Calculated properties

1. Ta2CO in P3m1: HSE03 lowest optical phonon at the zone centre (negative if imaginary) 108.5 cm⁻¹
2. Ba2BeN2 in I4/mmm: PBE0-1/3 theoretical smallest direct gap 2.961 eV